Simulation summary

DFT-LDA gives Li2Ag2SeS (Pm) a ΔE_mix vs. Pmn21 LiAgS and Pmn21 LiAgSe of 2.934 meV/atom.